DFT results

[r²SCAN+D3(BJ)-ATM] CdZn3Se2Te2(11-20) surface (P3m1), d_slab = 4.2 Å: surface energy = 0.29 J/m2